DFT results

H interstitial near the amorphous Al₂O₃/amorphous SiO₂ interface, 1.5 Å into the amorphous SiO2 from interface 2, bonded to 1 O at charge +1, bonded to 1 Al at charge -1 by r2SCAN meta-GGA (remark: one site in one model; shallow levels aren't counted) → stable charge with the Fermi level at the VBM of amorphous Al2O3 1 e, stable charge with the Fermi level at the CBM of amorphous Al2O3 -1 e
MoN (Pnma), H migration by the interstitial mechanism by PBEsol on rescaled r2SCAN geometries (remark: not checked against measurements) → migration barrier for diffusion in three dimensions (without zero-point energy) 1.18 eV, migration barrier for diffusion in three dimensions (with zero-point energy from r2SCAN) 1.17 eV
amorphous InGaZnO₄ quenched at 270 K/ps, O atom (bonded to 2 In, 1 Ga and 1 Zn; 3.55 Å from the defect) at interstitial H (charge +1; as a hydroxyl; nearest metals Zn at 2.5 Å, In at 2.8 Å, In at 2.8 Å, Ga at 3.0 Å and In at 3.1 Å) by r2SCAN meta-GGA (remark: not checked against measurements; a learned potential made the glass; without the cell's charged background, about 0.2 eV higher per unit of positive charge; with the core hole its sign may differ) → initial-state O 1s binding-energy shift (relative to its element's mean in the defect-free film) 0.36 eV, initial-state O 1s binding-energy shift (relative to the same atom without the defect) 0.43 eV
gaseous As2H4, name: diarsane by ωB97X-D3(BJ) → zero-point energy 0.874 eV, lowest harmonic wavenumber 69 cm-1, highest harmonic wavenumber 2262 cm-1
aqueous conversion of [WO2(C2HO4)(C2H2O4)(OH)(H2O)] (distorted octahedral, singlet, ligand bound by 2 carboxyl O, protonated at carboxyl O ×3) to [WO2(C2HO4)2(H2O)] (octahedral, singlet, ligand bound by 3 carboxyl O, protonated at carboxyl O ×2), balanced by liquid water; ligand, in any protonation state: oxalate by LC-ωPBE-D3(BJ)/SMD//B3LYP-D4 with no outer waters (remark: not checked against measurements) → standard Gibbs energy change at 25 °C -9.3 kJ/mol
the gas-phase dissociative ionization e⁻ + B(NMe3) → B⁺ + NMe3 + 2 e⁻ by CCSD(T)//ωB97X-D3(BJ) (remark: not checked against measurements) → thermochemical threshold energy at 0 K 9.14 eV
wurtzite AlN with Be on 4.17% of the cation sites and Hf on 4.17% of the cation sites, stress-free, one quasi-random Al44Be2Hf2N48 cell by r2SCAN+rVV10 → mean Bader charge of Al 2.50 e, mean Bader charge of Be 1.73 e, mean Bader charge of Hf 2.33 e, mean Bader charge of N -2.46 e
OH-terminated m-ZrO₂(1̄11) (4.5 bridging OH nm⁻²), surface Zr atom (bonded to 7 O; 1.6 Å below the adsorbate-free surface's top heavy atom) beside reacted H2S (split into SH (on Zr) and H (on O)), coverage 0.75 per nm² by HSE06 ΔSCF on r2SCAN+rVV10 geometries (remark: its lab check passed, but had no case like this; its calibration, in a metal, may not carry over; other products may be lower; less sure for a transition metal in a compound) → core-level Zr 3d5/2 binding energy (from the vacuum level of the adsorbate-free surface, calibrated to one measured line) 185.91 eV